Formula & Symmetry & Functional & Mean distance from Ag to its 8 nearest neighbours [Å] \\
\hline
Ca$_{6}$Mg$_{3}$AgAu$_{2}$ & Cmmm, orthorhombic & DFT-PBEsol & 3.119 \\
Ca$_{3}$MgAg$_{5}$La$_{3}$ & Imm2, orthorhombic & DFT-PBEsol & 3.218 \\